[r2SCAN+rVV10] cubic AmRbFr₂Cl₆ (Fm3̄m): principal EFG component Vzz at the Cl site = 1.69 ×10²¹ V/m², Cl quadrupolar asymmetry parameter ηQ = 0.30, magnitude of the Cl quadrupole coupling constant = 3.34 MHz, highest ν_NQR(Cl) = 1.70 MHz